DFT results

Crystal, Space group, System, Functional, Remark, Result
Ta2W, P4/mmm, "(110) surface, 9.2 Å film", r2SCAN+rVV10, -, computed band gap 0.00 eV
SnGe4SeTe4, "Cm, #8", "neutral antisite Se on the Ge sublattice (site 3 of 4), 30 atoms per supercell, pure elements as reference", TPSS, doubtful: it includes the strain energy of another functional's geometry, formation energy 1.13 eV
PbBr2, "Cmce, #64", "nanosheet, 1 ML", r2SCAN+rVV10, -, ionization energy 7.28 eV
ZnTe, "P6_3mc, #186", "neutral Zn-site vacancy (site 2 of 2), 32-atom supercell", PBE0, -, computed gap between filled and empty levels 0.000 eV
Cr3Te, "Fm-3m, #225", -, WC, doubtful, magnetic moment 0.01 μB per atom
GaAl2As3(100) surface, "I-4m2, #119", film 4.1 angstroms in thickness, HSE06@PBE, -, computed band gap 2.49 eV
NiH, -, "(001) film, about 7 Å thick, with Co for the outermost Ni", AM05, -, density of states within about 0.2 eV of the Fermi level 0.952 states/eV per atom; spin polarisation near the Fermi level -68.43 %; largest spin moment on one atom 1.173 μB
alpha-GaN, -, "Zn replacing Ga, on 1 of 18 sublattice sites", DFT-PBE, doubtful: it includes the strain energy of another functional's geometry, substitution energy 2.15 eV
In2Al2P3As, "Amm2, #38", "neutral Al-site vacancy (next to 2 As and 2 P), 32-atom supercell", DFT-PBE, -, mean outward shift of the defect site's first shell of neighbours -0.173 Å; largest shift of a host atom 0.248 Å
normal spinel Mg2SnO4, -, -, DFT-PBE, -, shear modulus (Hill average) 66.92 GPa; Young's modulus (Hill average) 173.2 GPa; elastic constant C11 192.7 GPa; elastic constant C12 113.5 GPa; elastic constant C44 95.11 GPa; Poisson's ratio (Hill average) 0.294
BeCoNiGe, F-43m, "(110) surface, 5.8 Å film", DFT-PBEsol, -, surface energy 1.65 J/m²
TiAlO3, R3c, "(11-20) surface, 4.9 Å film", DFT (LDA), -, mean distance to the nearest neighbour 1.828 Å; distance between the film's outermost nuclei 3.991 Å; shortest distance between two atoms 1.779 Å